DFT results

We ran PBE+D3(BJ) on tetragonal PdPbBi [I4mm] and found that its cell volume per atom is 24.0 Å3/atom. When TiCo2Ni [P4/mmm] is calculated with MACE-MPA-0 (machine-learned potential), the formation enthalpy is -0.36 eV/atom.